According to PET-MAD, by classical dynamics, WBe<sub>2</sub>C<sub>2</sub> (P6<sub>3</sub>/mmc) (element: Be, temperature: 1200, vacancies: 2) (remark: an upper limit) has a log₁₀ D*(Be) (value or upper bound, 1200 K, 2% Be vacancies, uMLIP MD) of -7.16 cm²/s.